Simulation summary

Crystal & Space group & Case & Method & Remark & Result \\
\hline
cadmium telluride (CdTe) & - & [110] axis strained uniaxially by +1.6% & DFT-LDA & - & energy relative to the unstrained cell 1.073 meV/atom; uniaxial stress, positive in tension 0.668 GPa \\
hexagonal boron nitride & - & [1$\bar{1}$00] axis strained uniaxially by +0.75% & r²SCAN+rVV10 & - & energy relative to the unstrained cell 1.357 meV/atom; uniaxial stress, positive in tension 6.544 GPa \\
hafnium silicate (HfSiO$_4$) & I4$_1$/amd & +3% (001) biaxial strain, out-of-plane dimension fixed & OFR2 & - & energy relative to the unstrained cell 26.80 meV/atom; mean in-plane stress, positive in tension 12.60 GPa \\
c-Zr3N4 & I-43d & -0.5% biaxial strain in the (110) plane & r2SCAN meta-GGA & - & energy relative to the unstrained cell 0.663 meV/atom; mean in-plane stress, positive in tension -1.948 GPa \\
ordered InP$_{0.2}$As$_{0.8}$ & I$\bar{4}$m2 & +2.4% (001) biaxial strain, out-of-plane dimension fixed & DFT (PBEsol) & - & energy relative to the unstrained cell 11.87 meV/atom; mean in-plane stress, positive in tension 2.727 GPa \\
ordered In$_{0.5}$Ga$_{0.5}$P$_{0.5}$As$_{0.5}$ & P3m1 & -0.8% (10$\bar{1}$0) biaxial strain & r2SCAN meta-GGA & - & energy relative to the unstrained cell 1.428 meV/atom; mean in-plane stress, positive in tension -1.189 GPa \\
ε-InSe & P-6m2 & -1.2% biaxial strain in the (0001) plane & r²SCAN+D3(BJ) & - & energy relative to the unstrained cell 2.404 meV/atom; mean in-plane stress, positive in tension -1.081 GPa \\
Sn2GeSi & P-4m2 & -1% biaxial strain in the (001) plane & DFT (PBEsol) & - & energy relative to the unstrained cell 1.792 meV/atom; mean in-plane stress, positive in tension -0.964 GPa \\
Al$_3$Au$_4$ & I4/mmm & under +1.8% shear between [110] and [001] & EAM (force field) & doubtful: it relaxed to a cell whose proportions differ from the given one's by over 8% & energy relative to the unstrained cell 0.518 meV/atom; shear stress 0.524 GPa \\
rhombohedral barium bismuthate & - & +2.25% (11$\bar{2}$0) biaxial strain, out-of-plane dimension fixed & r²SCAN+rVV10 & doubtful: the cells may differ in a second way, such as a distortion that only some of them made, so their differences needn't come from the stated change & energy relative to the unstrained cell 11.83 meV/atom \\
CdLiPTe$_4$ & I$\bar{4}$ & [110] axis strained uniaxially by -2.4% & PET-OMat-S (machine-learned potential) & - & energy relative to the unstrained cell 0.717 meV/atom; uniaxial stress, positive in tension -0.266 GPa \\
GaAlN2 & R-3m & +1.5% uniaxial strain along [0001] & SCAN+rVV10 & - & energy relative to the unstrained cell 3.641 meV/atom; uniaxial stress, positive in tension 9.786 GPa \\